* magnesite (magnesium carbonate), 300 K: r2SCAN cubic-to-harmonic force ratio in percent at classical thermal displacements 12, four-phonon scattering as a percentage of all scattering of heat-carrying phonons 12, 100 × κC/(κP + κC) 2